Calculated properties

compound	symmetry	system	method	result
Y5P4Sb	R-3m	-4.5% biaxial strain in the (10-10) plane	v2-sregTM	density of states within about 0.2 eV of the Fermi level 0.161 states/eV per atom
Ca2Ir3As4	P4mm	-	DFT (PBEsol)	density of states within about 0.2 eV of the Fermi level 0.391 states/eV per atom
Ti2HfS4Se2	Cm	using the Ti2PtS4Se2 cell parameters	rev-vdW-DF2	density of states within about 0.2 eV of the Fermi level 0.200 states/eV per atom
Pt5CuP	P4/mmm	+1.5% biaxial strain in the (001) plane, other dimensions held	r2SCAN meta-GGA	density of states within about 0.2 eV of the Fermi level 0.771 states/eV per atom; mean in-plane stress, positive in tension 7.335 GPa
Rb2TiCl5	P4/mmm	-	r2SCAN meta-GGA	density of states within about 0.2 eV of the Fermi level 0.303 states/eV per atom; spin polarisation near the Fermi level 100 %; largest spin moment on one atom 0.875 μB
B2 PuTe	-	-	r2SCAN meta-GGA	density of states within about 0.2 eV of the Fermi level 0.897 states/eV per atom; mean Fermi velocity 2.058 10⁵ m/s; spin polarisation near the Fermi level 99.61 %; largest spin moment on one atom 5.619 μB
La3SnN2	I4/mmm	-	mBEEF	density of states within about 0.2 eV of the Fermi level 0.537 states/eV per atom
ZrPt7	I4/mmm	-	DFT (PBEsol)	density of states within about 0.2 eV of the Fermi level 0.908 states/eV per atom